Computed values

Compound & Symmetry & Case & Method & Remark & Result \\
\hline
gold & #225 & 1/2⟨110⟩ dislocation of edge character, 1/2⟨110⟩(111) slip system, dislocation line along ⟨112⟩, dipole array with a core–core distance of 26 Å & RPBE on PBEsol geometries & not checked against measurements & line energy (core and elastic parts) 0.264 eV/Å \\
ionizing electron–Ru(C4H6)(CO)3 collision in the gas phase that yields the Ru(C4H6)(CO)2 cation, a neutral CO fragment and 2 free electrons & - & ligand: butadiene & B2GP-PLYP-D3(BJ)//ωB97X-D3(BJ) & not checked against measurements & thermochemical threshold energy at 0 K 9.26 eV \\
hexafluorobutadiene adsorbed on dried amorphous SiO2, with strained, exposed Si and 1.4 free OH per nm² & - & coverage 0.69 per nm², reacted: 1 of its C on 1 O, 1 of its C on 1 Si, inserted into a surface bond, and in the surface 1 Si-O bond opened & r2SCAN+rVV10 & this method missed its lab check; one small patch, and a learned potential made the glass; the surface is metastable, as it has a lower form; other products may be lower & reactive adsorption energy from the gas (negative if exothermic) -2.06 eV \\
a-HfO2 with OH coverage of 6.7 nm⁻² & - & surface O atom (bonded to H and Hf, and to Si of the adsorbate; 2.0 Å below the adsorbate-free surface's top heavy atom; one of 2 alike) beside intact adsorbed SiF4, at a coverage of 0.84/nm² & r2SCAN+rVV10 & one small patch, and a learned potential made the glass & bond length O-H 0.96 Å; bond length O-Hf 2.23 Å; bond length O-Si (to the adsorbate) 1.80 Å \\
Sb substituting for Si at the metastable form of the coincidence interface of Si-terminated NiSi2(111) with O-terminated α-quartz SiO2(0001) & - & solute on an Si site 0.7 Å from the interface, one per 0.88 nm², 7:4 cell match, 19.1° rotation, SiO2 strain 2.4% and 2.4% & DFT-r2SCAN & not checked against measurements; an idealized interface, with no sites tried inside the SiO2; the partner has distorted; the clean interface may be only metastable & segregation energy from a substitutional site in bulk NiSi2 (negative if bound) -1.49 eV \\
wz-Al0.83Sc0.17N with a cation-site Gd concentration of 4.17% & - & σ = 0, Al38Sc8Gd2N48 SQS (one configuration), homogeneous P reversal, wurtzite → h-BN-like → inverted wurtzite & DFT-PBEsol & the same calculation in r2SCAN+rVV10 missed its lab check; real films switch at far lower fields & intrinsic coercive field from the path's steepest slope (forward) 18.0 MV/cm; intrinsic coercive field from the path's steepest slope (backward) 18.0 MV/cm \\
amorphous oxide with a metal composition of In:Ga:Zn = 5:1:3 & - & O atom (bonded to 4 In; 3.72 Å from the defect) at an O vacancy (charge +2; the missing O was bonded to 1 Ga and 2 Zn; nearest metals Zn at 2.4 Å, Zn at 2.5 Å, Ga at 2.7 Å, In at 2.9 Å and Ga at 3.4 Å) & LAK on r2SCAN geometries & such values missed their lab check; a learned potential made the glass & quadrupole coupling C_Q of ¹⁷O -1.59 MHz \\
wz-GaN with a cation-site Gd concentration of 16.7% & - & (0001)-oriented film at -2% epitaxial strain, biaxial, one Ga40Gd8N48 special quasirandom structure, uniform switching through the hexagonal layered (h-BN-type) phase & r2SCAN+rVV10 & not checked against measurements & switching barrier 537.2 meV per formula unit; energy of the reversed state relative to the start, with the dopants left in place 6.2 meV per formula unit \\
bare MgO(100) & - & C atom (in CHO2; bonded to H and 2 O) of reacted HCOOH (split into CHO2 (on Mg) and H (on O)), coverage 0.71 per nm² & r2SCAN ΔSCF on r2SCAN+rVV10 geometries & not checked against measurements; other products may be lower; less sure, as electrons probably drifted into a level that the hole pulls down & core-level C 1s binding-energy shift (relative to C bonded to H and 2 O in gaseous HCOOH) -2.93 eV; final-state (screening) part of the C 1s shift (relative to C bonded to H and 2 O in gaseous HCOOH) -1.79 eV \\
amorphous oxide with a metal composition of In:Ga:Zn = 4:2:3 & - & O atom (bonded to 1 In, 1 Ga and 2 Zn; 3.74 Å from the defect) at interstitial H (charge -1; as a hydroxyl; nearest metals Zn at 2.6 Å, In at 2.6 Å, In at 2.7 Å, Ga at 2.8 Å and Ga at 3.1 Å) & DFT-r2SCAN & not checked against measurements; a learned potential made the glass; it may ionize in a larger cell; metals trap two of the electrons, and in HSE06 such forms are almost never as stable as charge +1; without the cell's charged background, about 0.2 eV higher per unit of positive charge; with the core hole its sign may differ & initial-state O 1s binding-energy shift (relative to its element's mean in the defect-free film) 0.20 eV; initial-state O 1s binding-energy shift (relative to the same atom without the defect) 0.04 eV \\
polar orthorhombic (Pca21) HfO2 with Al on 6.25% of the cation sites and compensating vacancies on 1.56% of the O sites & - & stress-free, one quasi-random Hf30Al2O63 cell, single domain, axis 1 the long one and 3 along the polarization as counted from fluorite & DFT-HSE06 & not checked against measurements & piezoelectric constant d33 -1.4 pm/V; piezoelectric constant d31 -5.5 pm/V; piezoelectric constant d32 -1.5 pm/V; piezoelectric constant d15 -5.9 pm/V; piezoelectric constant d24 9.6 pm/V; piezoelectric constant d33,f of a clamped film (along c) -3.04 pm/V \\
low-density a-InGaZnO4 model with ρ = 5.24 g·cm⁻³ & - & Zn atom (bonded to 4 O; 3.80 Å from the defect) at interstitial H (charge +1; as a hydroxyl; nearest metals In at 2.6 Å, In at 2.7 Å, Ga at 3.0 Å, Ga at 3.1 Å and Zn at 3.1 Å) & DFT-r2SCAN & not checked against measurements; a learned potential made the glass; without the cell's charged background, about 0.2 eV higher per unit of positive charge; with the core hole its sign may differ & initial-state Zn 1s binding-energy shift (relative to its element's mean in the defect-free film) 0.01 eV; initial-state Zn 1s binding-energy shift (relative to the same atom without the defect) 0.03 eV \\
AlN(0001) with a 3:4 ratio of adsorbed F to top-layer Al & - & surface Al atom (bonded to F and 3 N; 1.7 Å below the adsorbate-free surface's top heavy atom) beside reacted AlMe2Cl (split into C2H6Al (on Al and F) and Cl (on Al)), at a coverage of 1.00/nm² & HSE06 ΔSCF on r2SCAN+rVV10 geometries & its lab check passed, but had no case like this; the slab has an unscreened polarization field; the slab's own field lowers the top's lines by roughly 0.55 eV against the substrate's; other products may be lower & core-level Al 2p3/2 binding-energy shift (relative to the substrate's own line) -0.32 eV \\
an isolated pair of neutral Ne and Ga atoms & - & lowest electronic state found, classical scattering by the repulsive part of the potential, by centre-of-mass energy & scalar-relativistic r2SCAN & not checked against measurements & momentum-transfer cross section (at 100 eV) 2.69 Å²; momentum-transfer cross section (at 300 eV) 1.59 Å²; momentum-transfer cross section (at 1000 eV) 0.744 Å²; momentum-transfer cross section (at 3000 eV) 0.339 Å² \\
a-Si3N4 surface bearing 4.3 NH2 groups and 4.3 NH groups per nm² & - & tetrakis(dimethylamido)hafnium adsorbed on a full inhibitor layer of 2,2,6,6-tetramethyl-3,5-heptanedione (enol) (bound by Hthd + NH2* → C11H19O2* + NH3; 1.7 per nm²), less one molecule per cell,, lateral cell area: 1.16 nm² & r2SCAN+rVV10 & not checked against measurements; one patch of a glass that a learned potential made; the reference layer relaxed to a lower form; the slab has a lower form & molecular adsorption energy (negative if bound) -1.05 eV \\
slab model of the orthorhombic Pca21 ZrO2 (101) surface (free-standing, 4 cation layers) & - & polar axis along c, 1×2 supercell, 1 O²⁻ transferred from the negative to the positive surface per 74 Å² & r2SCAN+rVV10 & not checked against measurements; it may have no barrier to the lower form; only metastable & spacing between cation layers 1 and 2 (counted from the polarization's positive face) 1.655 Å; spacing between cation layers 2 and 3 (counted from the polarization's positive face) 1.891 Å; spacing between cation layers 3 and 4 (counted from the polarization's positive face) 1.694 Å \\
gas-phase dissociation GeMe3(NSi2H6) → GeMe2(NSi2H6) + CH3 & - & - & B2GP-PLYP-D3(BJ)//ωB97X-D3(BJ) & not checked against measurements & bond dissociation energy at 0 K 3.38 eV \\
wz-Al0.75Sc0.25N with a cation-site Ga concentration of 16.7% & - & zero external stress, random alloy modelled by one Al28Sc12Ga8N48 SQS & DFT-PBEsol & the same calculation in r2SCAN+rVV10 missed its lab check & electromechanical coupling kt² 13.9 % \\
iridium & #225 & self-supporting film (orientation (111), thickness 0.67 nm), 3 atomic layers thick, top surface covered by an ordered nitrogen overlayer at 7.8 atoms nm⁻², T = 300 K, current ∥ [1-21] & RPBE on rescaled r2SCAN geometries & not checked against measurements & ballistic conductance per width (Fermi level shifted by -0.2 eV) 12.4 G₀/nm; ballistic conductance per width (Fermi level shifted by -0.1 eV) 12.1 G₀/nm; ballistic conductance per width (Fermi level shifted by +0.1 eV) 11.0 G₀/nm; ballistic conductance per width (Fermi level shifted by +0.2 eV) 10.6 G₀/nm \\
slab model of the orthorhombic Pca21 Hf0.5Zr0.5O2 (111) surface (free-standing, 8 cation layers) & - & c-axis polarization, alternating hafnium and zirconium planes, uncovered surfaces & r2SCAN+rVV10 & this method missed its lab check & change from the bulk in the spacing between cation layers 1 and 2 (counted from the polarization's positive face) 0.1 %; change from the bulk in the spacing between cation layers 2 and 3 (counted from the polarization's positive face) 0.5 %; change from the bulk in the spacing between cation layers 3 and 4 (counted from the polarization's positive face) 0.5 %; change from the bulk in the spacing between cation layers 4 and 5 (counted from the polarization's positive face) 0.6 %; change from the bulk in the spacing between cation layers 5 and 6 (counted from the polarization's positive face) 0.6 %; change from the bulk in the spacing between cation layers 6 and 7 (counted from the polarization's positive face) 0.4 % \\
CH3C(CH2)CH3 adsorbed on W(110) & - & - & detailed balance with unit sticking on optB88-vdW//rev-vdW-DF2 & the same calculation in rev-vdW-DF2 missed its lab check on binding energies & log10 of the desorption rate constant in s⁻¹ (200 °C) 0.7; log10 of the desorption rate constant in s⁻¹ (300 °C) 3.7; log10 of the desorption rate constant in s⁻¹ (400 °C) 5.8 \\
shorted parallel-plate capacitor made of (0001)-oriented WZ AlN and (111)-oriented, carbon-terminated TiC electrodes & - & MFM stack with abrupt interfaces, single-domain FE of 8 cation layers, rock-salt-phase TiC strained to the FE lattice & r2SCAN+rVV10 & not checked against measurements & out-of-plane polarization in the film's middle as a share of the bulk's 105 % \\
Si substituting for Ni at the coincidence interface of Si-terminated NiSi2(111) with Si-terminated 3C-SiC(111) & - & one antisite atom per 1.13 nm², 9:13 coincidence of surface cells, 13.9° rotation, SiC strained by 2.9% and 2.9% & DFT-r2SCAN & this method missed its lab check; an idealized interface, with no sites tried inside the SiC; the conductor would break within itself first; includes a transfer of charge that parted faces wouldn't have & Rice-Wang change in the work of separation per antisite atom (negative if embrittling) (antisite atom on the SiC fracture surface) -1.17 eV; change in the work of separation per area (antisite atom on the SiC fracture surface) -0.17 J/m² \\
L10 CuAu & P4/mmm & r2SCAN structure & r2SCAN + SOC + Boltzmann transport with a constant mean free path & not checked against measurements; the lattice has imaginary phonons at 295 K in one or more functionals & transverse orbital magnetoresistance Δρ/ρ (averaged over three axes, with field times mean free path at 100 T nm) 0.84 %; transverse orbital magnetoresistance Δρ/ρ (averaged over three axes, with field times mean free path at 1000 T nm) 21 %; longitudinal orbital magnetoresistance Δρ/ρ (averaged over three axes, with field times mean free path at 100 T nm) 0.13 %; longitudinal orbital magnetoresistance Δρ/ρ (averaged over three axes, with field times mean free path at 1000 T nm) 2.5 % \\
gas-phase adduct of BCl3 with N2H4 preceding protonolysis to BCl2NHNH2 and HCl & - & spin-zero state & r2SCAN-D4//ωB97X-D3(BJ) & not checked against measurements & enthalpy at 298 K relative to the separated reactants -127.2 kJ/mol \\
isolated neutral O–Hg atom pair & - & lowest electronic state found, head-on collision, vs. center-of-mass energy & scalar-relativistic ωB97M-V & not checked against measurements & distance of closest approach (at 1000 eV) 0.4983 Å; distance of closest approach (at 3000 eV) 0.336 Å \\
electron-impact fragmentation of RuI(CO)2 gas into the cation Ru(CO)2⁺ and the atomic anion I⁻ & - & - & CCSD(T)//ωB97X-D3(BJ) & not checked against measurements & thermochemical threshold energy at 0 K 7.38 eV \\
C at the (11-22)[1-100] symmetric tilt grain boundary in hcp Ru & - & at interstitial sites, 4.23 atoms nm⁻² of solute & LAK + Landauer transport & the same calculation in r2SCAN missed its lab check on pure metals' clean boundaries; may not be converged & specific resistance added to the clean boundary's 0.017 fΩ m²; specific resistance 0.410 fΩ m²; mean electron reflection probability 40.8 %; Landauer conductance per area 0.9956 ×10¹⁵ S/m² \\
amorphous oxide with a metal composition of In:Ga:Zn = 4:1:1 & - & O atom (neighbours Zn at 1.93 Å (which has 4 O), In at 2.11 Å (5 O), In at 2.14 Å (5 O); H at 2.25 Å; 2.25 Å from the defect) at interstitial H (charge 0; as H on metal; nearest metals Zn at 1.7 Å, In at 2.5 Å, In at 2.7 Å, Zn at 2.9 Å and In at 3.1 Å) & DFT-r2SCAN & a learned potential made the glass; the structure isn't a minimum in HSE06; this form is never the stable one in HSE06 & net s spin on the atom (in its PAW sphere) 0.007 electrons; net p spin on the atom (in its PAW sphere) 0.160 electrons \\
amorphous Al2O3 with 7.2×10¹⁴ OH/cm² & - & reaction O-H* + Mo(NtBu)2(NMe2)2 → O-Mo(NtBu)2(NMe2)* + HNMe2 (Mo(NtBu)2(NMe2)2 = bis(tert-butylimido)bis(dimethylamido)molybdenum) at a full inhibitor layer of bis(dimethylamino)dimethylsilane (bound by SiMe2(NMe2)2 + H* → SiC4H12N* + C2H7N; 1.8 per nm²), less one molecule per cell,, lateral cell area: 1.11 nm² & HSE06-D3(BJ)//r2SCAN+rVV10 & not checked against measurements; one patch of a glass that a learned potential made; the slab has a lower form & reaction energy (from the separated reactants to the adsorbed products) -1.58 eV; reaction energy (from the separated reactants to the separated products) -1.48 eV \\
NaTl & P63/mmc & r2SCAN structure & r2SCAN + SOC & its Fermi surface is small, so slight doping could change this greatly & mean Fermi velocity 4.98 ×10⁵ m/s \\
the gas-phase ion-pair formation e⁻ + AlMe(NH3) → Al(NH3)⁺ + CH3⁻ + e⁻ & - & - & PBE0-D3(BJ)//ωB97X-D3(BJ) & not checked against measurements & thermochemical threshold energy at 0 K 7.97 eV \\